Simulation summary

Q: What does r2SCAN ΔSCF give for the beryllium–tin complex (Be_{In}–Sn_{In}) in zinc-blende InP (charge 0, atom: Be with 4 P at 2.23 to 2.30 Å, part of the defect) (remark: such values missed their lab check, which had only other elements; one k-point can split like atoms by about 0.3 eV; functionals differ on Be's initial-state shifts)?
A: The initial-state component of the Be 1s XPS chemical shift, referenced to beryllium substituting for indium in the -1 charge state is 0.31 eV and the final-state contribution to the Be 1s core-level shift relative to Be on the In site in charge state -1 is 0.01 eV.